Simulation summary

Q: What does LAK on r2SCAN geometries give for an O atom (bonded to 1 In, 1 Ga and 1 Zn; 3.47 Å from the defect) at an O vacancy (charge +2; the missing O was bonded to 2 In and 1 Zn; nearest metals Zn at 2.8 Å, In at 2.9 Å, Zn at 3.2 Å, In at 3.3 Å and Ga at 3.6 Å) in reduced-density amorphous InGaZnO₄ (ρ = 5.53 g cm⁻³) (remark: such values missed their lab check; a learned potential made the glass)?
A: The quadrupole coupling C_Q of ¹⁷O is 3.61 MHz.